compound, symmetry, case, method, "d(W–W) (most elongated W–W bond, tensile strain ε = 0%) [Å]", "d(W–W) (most elongated W–W bond, tensile strain ε = 1%) [Å]", "d(W–W) (most elongated W–W bond, tensile strain ε = 2.5%) [Å]", "d(W–W) (most elongated W–W bond, tensile strain ε = 5%) [Å]", "d(W–W) (most elongated W–W bond, tensile strain ε = 7.5%) [Å]", "d(W–W) (most elongated W–W bond, tensile strain ε = 10%) [Å]"
W, "Im-3m, no. 229", "ordered alloy with Os substituting for 1 of 16 W atoms, neutral W15Os cell of symmetry Pm-3m, in tension along [100], other stresses relaxed", DFT (r2SCAN), 3.168, 3.200, 3.249, 3.330, 3.414, 3.503